First-principles data

Compound, System, Theory, Remark, Mean F-Al bond length (added F bonded to 2 Al) [Å]
initially clean Al(110) after adsorption of 17.8 F atoms per nm², cell area 0.90 nm², r2SCAN+rVV10, "a rebuilt layer, which a real surface needn't reach", 1.837